Calculated properties

Compound	Space group	Case	Functional	Remark	Result
CsYCdSe3	Cmcm	holes	HSE06 with spin–orbit coupling	-	S (300 K, doping 1e+18 cm⁻³) 485 μV/K; S (300 K, doping 1e+19 cm⁻³) 293 μV/K; S (300 K, doping 1e+20 cm⁻³) 137 μV/K; S (300 K, doping 1e+21 cm⁻³) 34 μV/K
Cu3AsO4	P-43m, no. 215	electrons	r²SCAN with spin–orbit coupling	The undoped crystal's own electrons and holes change the coefficient by 10 μV/K or more up to 10²¹ per cm³ at 300 K, up to 10²¹ at 600 K and up to 10²¹ at 900 K, and the second set's often at heavier doping and lower temperature too. Those values, of which some even have their sign reversed, hang on the overlap, and on giving electrons and holes the same relaxation time. r2SCAN can close a real gap. HSE06 gives these bands a gap of 0.36 eV	S (300 K, doping 1e+18 cm⁻³) 7 μV/K; S (300 K, doping 1e+19 cm⁻³) 7 μV/K; S (300 K, doping 1e+20 cm⁻³) 6 μV/K; S (300 K, doping 1e+21 cm⁻³) -10 μV/K
MgGa2SnAs4	I-42m, no. 121	holes	r²SCAN with spin–orbit coupling	The undoped crystal's own electrons and holes change the coefficient by 10 μV/K or more up to 10¹⁸ per cm³ at 900 K, and the second set's often at heavier doping and lower temperature too. Those values hang on the gap, and on giving electrons and holes the same relaxation time. r2SCAN usually makes a gap too narrow. HSE06 gives these bands a gap of 1.10 eV	S (300 K, doping 1e+18 cm⁻³) 456 μV/K; S (300 K, doping 1e+19 cm⁻³) 268 μV/K; S (300 K, doping 1e+20 cm⁻³) 116 μV/K; S (300 K, doping 1e+21 cm⁻³) 45 μV/K
Sr2ScO3F	P4/nmm, no. 129	electrons	HSE06 with spin–orbit coupling	-	S (300 K, doping 1e+18 cm⁻³) -395 μV/K; S (300 K, doping 1e+19 cm⁻³) -205 μV/K; S (300 K, doping 1e+20 cm⁻³) -67 μV/K
CuScTe2	C2/m, no. 12	holes	HSE06 with spin–orbit coupling	-	S (300 K, doping 1e+18 cm⁻³) 339 μV/K; S (300 K, doping 1e+19 cm⁻³) 167 μV/K; S (300 K, doping 1e+20 cm⁻³) 75 μV/K
GaAl3N4	Pm, no. 6	electrons	HSE06 with spin–orbit coupling	-	S (300 K, doping 1e+18 cm⁻³) -334 μV/K; S (300 K, doping 1e+19 cm⁻³) -152 μV/K; S (300 K, doping 1e+20 cm⁻³) -41 μV/K
Li2ZrTeO6	R3	electrons	r²SCAN with spin–orbit coupling	-	S (300 K, doping 1e+18 cm⁻³) -561 μV/K; S (300 K, doping 1e+19 cm⁻³) -364 μV/K; S (300 K, doping 1e+20 cm⁻³) -178 μV/K; S (300 K, doping 1e+21 cm⁻³) -53 μV/K
MgCd4Te5	I-4m2, no. 119	holes	HSE06 with spin–orbit coupling	-	S (300 K, doping 1e+18 cm⁻³) 476 μV/K; S (300 K, doping 1e+19 cm⁻³) 282 μV/K; S (300 K, doping 1e+20 cm⁻³) 110 μV/K; S (300 K, doping 1e+21 cm⁻³) 27 μV/K